Simulation summary

formula; space group; case; method; remark; ionization energy [eV]; expt.
ScCu3In2O6 (010); C2/m, No. 12; 9.8 Å film; PBE; -; 4.35; -
Cd3S2Se (11-20); P3m1, No. 156; 6.4 Å film; PBEsol; -; 5.87; -
orthorhombic SrCuO2 (001); -; 4.0 Å film; PBE; -; 4.20; -
CdCl2; P-4m2; sheet, 1 layer; r²SCAN+D3(BJ); -; 8.32; -
HfSSe; P3m1, No. 156; ultrathin sheet, 1 layer; PBE; -; 5.74; -
chalcopyrite magnesium silicon nitride (110); I-42d, No. 122; 6.5 Å film; rev-vdW-DF2; -; 5.49; -
ScGeSbTe4; R3m, No. 160; ultrathin sheet, 1 layer; LDA+SOC; doubtful; 4.99; -
Y2GeI2; R-3m, No. 166; ultrathin sheet, 1 layer; r²SCAN+rVV10; -; 4.74; -
thortveitite-type lutetium pyrosilicate (110); -; 5.3 Å film; PW91; -; 6.28; -
CaPbTe2; -; (11-20)-oriented slab, about 9 Å thick ({110} on the underlying cubic axes), with Se for the outermost Te; PBE; -; 4.55; -
HfZrSnSe2S4; -; ultrathin sheet; HSEsol; doubtful; 6.60; -
GaAlO3; R-3; (0001) surface, 4.5 Å film; PBE; -; 5.89; -
wurtzite AlN; P63mc; (11-20) surface, 9.4 Å film; revPBE; -; 5.72; AlN (P63mc): ionisation energy = 9.5 eV (air-exposed epitaxial film, unchanged after sputter and anneal, synchrotron ARUPS)
SnSi3 (11-20); R3m, No. 160; 4.1 Å film, hydrogen-capped; HSE06@PBE; -; 5.46; -
Ge3Si (11-20); R3m, No. 160; 7.9 Å film, hydrogen-capped; LDA; -; 4.60; -
ferroelectric LN (11-20); R3c, No. 161; 5.2 Å film; PBE; -; 6.32; -